Computed values

Compound & System & Functional & Remark & Reaction barrier from the adsorbed state [eV] \\
\hline
amorphous SiO$_{2}$ with 4.1 OH/nm² & reaction Ru(PhEt)(Et-chd) → Ru(PhEt)* + Et-chd (with further changes of bonds; Ru(PhEt)(Et-chd) = (1-ethyl-1,4-cyclohexadiene)(ethylbenzene)ruthenium), in-plane cell area 1.45 nm² & ωB97M-V//r²SCAN+rVV10 & r2SCAN+rVV10 missed its lab check on barriers; a higher saddle may lie on the way; a lower path may exist; one patch of a glass that a learned potential made; other bonds change too; the adsorbed and transition states count from slightly different forms of the surface; the products lie above the transition state; the slab has a lower form & 1.77 \\